DFT results

* Te:ZrO2 in the antipolar Pbca phase, 12.5 cation% Te, zero pressure, one Zr28Te4O64 SQS: DFT (LDA) (remark: not checked against measurements) relative energy with respect to the ferroelectric Pca2_1 phase 5.0 meV per formula unit